DFT results

the reaction Ta(CO)* → Ta* + CO* on Al-terminated Al3Ta(110) was studied in r2SCAN+rVV10//rev-vdW-DF2 (remark: the same calculation in rev-vdW-DF2 missed its lab check), where its ETS − EIS, with the adsorbed reactant as initial state equals 1.82 eV.
Within RPBE//rev-vdW-DF2, the reaction SiClOH* → SiOH* + Cl* on Mo/Si-terminated tetragonal MoSi2(110) is found to have an ETS − EIS, with the adsorbed reactant as initial state of 0.15 eV.
the decomposition of surface-bound CH3CCH to surface-bound CH3CC and hydrogen adatom on Ni(111) was studied in RPBE//rev-vdW-DF2, where its ETS − EIS, with the adsorbed reactant as initial state equals 1.11 eV and its transition-state level on the energy profile, with the gas-phase reactant as zero equals -0.56 eV.
Within rev-vdW-DF2, the reaction CH3CHCH2* → CH3CHCH* + H* on Cu(111) (remark: this method missed its lab check) is found to have an ETS − EIS, with the adsorbed reactant as initial state of 1.33 eV and a transition-state level on the energy profile, with the gas-phase reactant as zero of 0.90 eV.
the reaction Ti(N(CH3)2)2(NH)Cl* → Ti(N(CH3)2)2(NH)* + Cl* on N/Ti-terminated TiN(100) was studied in RPBE//rev-vdW-DF2, where its ETS − EIS, with the adsorbed reactant as initial state equals 0.87 eV.
Within optB88-vdW//rev-vdW-DF2, the reaction WH2Cp2* → WH2(cyclo[CCHCHCHCH])(Cp)* + H* on W(110) (remark: the same calculation in rev-vdW-DF2 missed its lab check; it probably has a faster way to split) is found to have an ETS − EIS, with the adsorbed reactant as initial state of 0.79 eV and a transition-state level on the energy profile, with the gas-phase reactant as zero of -4.01 eV.
Within rev-vdW-DF2, the reaction Al(N(CH3)2)3F* → Al(N(CH3)2)2F* + N(CH3)2* on Al-terminated γ-TiAl(110) (remark: this method missed its lab check) is found to have an ETS − EIS, with the adsorbed reactant as initial state of 0.56 eV.
the reaction cyclo[C(CF3)CHC(CF3)OSiO]* → SiOC(CF3)(CHC(CF3)(O))* on Ir(211) was studied in r2SCAN+rVV10//rev-vdW-DF2 (remark: the same calculation in rev-vdW-DF2 missed its lab check), where its ETS − EIS, with the adsorbed reactant as initial state equals 0.59 eV.
Within r2SCAN+rVV10//rev-vdW-DF2, the decomposition of surface-bound CH3NH to surface-bound CH2NH and hydrogen adatom on Mo(110) (remark: the same calculation in rev-vdW-DF2 missed its lab check) is found to have an ETS − EIS, with the adsorbed reactant as initial state of 0.64 eV.
Within rev-vdW-DF2, decomposition of adsorbed CF3C(O)2CHC(CF3)O to adsorbed CHC(CF3)O and adsorbed CF3C(O)O on the Ru(0001) surface (remark: this method missed its lab check) is found to have an ETS − EIS, with the adsorbed reactant as initial state of 0.52 eV.
Within r2SCAN+rVV10//rev-vdW-DF2, *IrF2 → *IrF + *F on the Al/Ir-terminated IrAl(110) facet (remark: the same calculation in rev-vdW-DF2 missed its lab check; the surface itself rearranges) is found to have an ETS − EIS, with the adsorbed reactant as initial state of 0.64 eV.
decomposition of adsorbed Rh(CH2CHCH2)(CO)2 to adsorbed Rh(CO)2 and adsorbed CH2CHCH2 on the Rh(211) surface was studied in optB88-vdW//rev-vdW-DF2 (remark: the same calculation in rev-vdW-DF2 missed its lab check; an earlier saddle may be higher; the top lies below the separated reactants or products), where its ETS − EIS, with the adsorbed reactant as initial state equals -0.03 eV and its transition-state level on the energy profile, with the gas-phase reactant as zero equals -4.20 eV.
Within RPBE//rev-vdW-DF2, loss of one H atom from adsorbed N(CH3)2 to the surface, forming CH3NCH2* and H*, on Si-terminated Mo3Si(110) is found to have an ETS − EIS, with the adsorbed reactant as initial state of 1.06 eV.
the dissociation of cyclo[CH(SiCl3)CHCHCHCH]* into cyclo[CH(SiCl2)CHCHCHCH]* and Cl* on the Si-terminated (011) surface of MnP-type RhSi (axes b < a < c) was studied in r2SCAN+rVV10//rev-vdW-DF2 (remark: the same calculation in rev-vdW-DF2 missed its lab check), where its ETS − EIS, with the adsorbed reactant as initial state equals 1.47 eV and its transition-state level on the energy profile, with the gas-phase reactant as zero equals -0.49 eV.
*PF3 → *PF2 + *F on the Al/Co-terminated CoAl(110) facet was studied in rev-vdW-DF2 (remark: this method missed its lab check), where its ETS − EIS, with the adsorbed reactant as initial state equals 0.81 eV and its transition-state level on the energy profile, with the gas-phase reactant as zero equals -1.13 eV.
the reaction Ru(dmbd)(CO)2* → Ru(dmbd)(CO)* + CO* on Ru/Si-terminated CsCl-type RuSi(110) (dmbd: 2,3-dimethylbutadiene) was studied in optB88-vdW//rev-vdW-DF2 (remark: the same calculation in rev-vdW-DF2 missed its lab check), where its ETS − EIS, with the adsorbed reactant as initial state equals 0.11 eV.
Within RPBE//rev-vdW-DF2, loss of one H atom from adsorbed SiH3CH3 to the surface, forming SiH2CH3* and H*, on Si-terminated CoSi2(111) (remark: the reactant is unbound in this method, so this means little) is found to have an ETS − EIS, with the adsorbed reactant as initial state of 0.54 eV.
Within r2SCAN+rVV10//rev-vdW-DF2, the reaction Al(C2H5)Br* → AlBr* + C2H5* on Al/Sc-terminated Al3Sc(111) (remark: the same calculation in rev-vdW-DF2 missed its lab check) is found to have an ETS − EIS, with the adsorbed reactant as initial state of 1.06 eV.
F loss from SiF2I2* to give SiFI2* and F* on Si-terminated C49-TiSi2(021) (a axis shortest, b axis longest) was studied in r2SCAN+rVV10//rev-vdW-DF2 (remark: the same calculation in rev-vdW-DF2 missed its lab check; the path may rise further; only an estimate, as no saddle converged), where its ETS − EIS, with the adsorbed reactant as initial state equals 0.65 eV and its transition-state level on the energy profile, with the gas-phase reactant as zero equals 0.20 eV.
the dissociation of adsorbed MoN(CO) into adsorbed Mo(CO) and N on Mo/N-terminated β-Mo2N(001) was studied in RPBE//rev-vdW-DF2 (remark: the saddle has no imaginary mode on a rigid slab), where its ETS − EIS, with the adsorbed reactant as initial state equals 0.98 eV.
Within r2SCAN+rVV10//rev-vdW-DF2, loss of one Cl atom from adsorbed AlH(CH3)Cl to the surface, forming AlH(CH3)* and Cl*, on Al-terminated RuAl(100) (remark: the same calculation in rev-vdW-DF2 missed its lab check) is found to have an ETS − EIS, with the adsorbed reactant as initial state of 0.76 eV and a transition-state level on the energy profile, with the gas-phase reactant as zero of -1.74 eV.
the surface reaction CHNH* → CNH* + H* on the Si-terminated IrSi(011) surface (axes b < a < c) was studied in rev-vdW-DF2 (remark: this method missed its lab check), where its ETS − EIS, with the adsorbed reactant as initial state equals 1.17 eV.
CHNH* → CNH* + H* on Si-terminated TiSi(210) (b < c < a) was studied in rev-vdW-DF2 (remark: this method missed its lab check), where its ETS − EIS, with the adsorbed reactant as initial state equals 0.86 eV.
the decomposition of adsorbed Ni(CH3N(CH3)CHCH(CH3)O) to an adsorbed Ni atom and adsorbed CH3N(CH3)CHCH(CH3)O on the Si-terminated (111) surface of NiSi2 was studied in RPBE//rev-vdW-DF2, where its ETS − EIS, with the adsorbed reactant as initial state equals 0.45 eV.